Simulation summary

## Hf2NiSi3 (#69)
r2SCAN-L results
DOS within ~0.4 eV of E_F: 0.261 states/eV per atom

## SrZnGa2 (#63), (001) facet, film 6.7 angstroms in thickness
r2SCAN+SOC results
remark: doubtful
DOS within ~0.2 eV of E_F: 0.375 states/eV per atom

## Zr3Pt (Pm-3n)
PET-OMAD-S (machine-learned potential) results
shear modulus (VRH average): 47.83 GPa
isotropic Young's modulus in the Voigt–Reuss–Hill (VRH) scheme: 127.7 GPa
elastic stiffness c11: 218.0 GPa
elastic stiffness c12: 84.91 GPa
elastic stiffness c44: 38.26 GPa
maximum phonon frequency at Γ (simulation cell): 235.0 cm-1

## CoCuAl2 (#225), (110) facet, film 8.2 angstroms in thickness
r2SCAN+rVV10 results
workfunction: 4.8 eV

## Pd2NiTe4 (#12), (110) facet, film 7.6 angstroms in thickness
MS0 results
workfunction: 4.7 eV

## CsAcS2 (#160), (11-20) facet, film 6.6 angstroms in thickness
mBEEF results
ionization energy: 4.1 eV

## ZrAgAl (#189), (10-10) facet, film 11.7 angstroms in thickness
HSE06 results
remark: doubtful: it includes the strain energy of another functional's geometry
specific surface energy: 1.9 J/m²

## K2MnGeF6 (#148), (10-10) facet, film 3.5 angstroms in thickness
HSE06 results
ionization energy: 6.0 eV